First-principles data

With DFT (r2SCAN), we obtain for In3S4 in Fd-3m, cubic (+1% uniaxial strain along [001], other dimensions held) a density of states within about 0.4 eV of the Fermi energy of 0.332 states/eV per atom, an energy relative to the unstrained structure of 0.537 meV/atom and a tension-positive uniaxial stress of 0.748 GPa.
Calculations on TiSn2NbSe8 in P3m1, trigonal (-1% biaxial strain in the (0001) plane) with OFR2 yield a density of states within about 0.4 eV of the Fermi energy of 0.294 states/eV per atom.
With hybrid DFT (HSE06), we obtain for RhCo3Ni2Ga6 in I4/mmm, tetragonal a density of states within about 0.4 eV of the Fermi energy of 0.216 states/eV per atom, a spin polarisation in the vicinity of the Fermi level of 4.36 % and a maximum local spin moment of 1.572 Bohr magnetons.
With SCAN+rVV10, we obtain for MoVTe4 in P-3m1, trigonal (+2% biaxial strain in the (0001) plane) a density of states within about 0.4 eV of the Fermi energy of 0.226 states/eV per atom, a spin polarisation in the vicinity of the Fermi level of 47.49 % and a maximum local spin moment of 1.400 Bohr magnetons.
Calculations on C4H6Se4 in P2_1/c, monoclinic with vdW-DF2 yield a density of states within about 0.4 eV of the Fermi energy of 0.223 states/eV per atom.
With DFT-PBEsol, we obtain for Zr8SiC3 in R-3m, rhombohedral (at 8 GPa) a density of states within about 0.4 eV of the Fermi energy of 0.561 states/eV per atom.
Calculations on CaLaLiIn in F-43m, cubic with DFT-PBEsol yield a density of states within about 0.4 eV of the Fermi energy of 0.723 states/eV per atom.
With hybrid DFT (HSE06), we obtain for TiNbCo2Cu in P4_2/mnm, tetragonal a density of states within about 0.4 eV of the Fermi energy of 0.547 states/eV per atom.